DFT results

BaEuCu2S2F2 (space group P4mm, #99)
functional: r²SCAN
magnetization: 0.58 T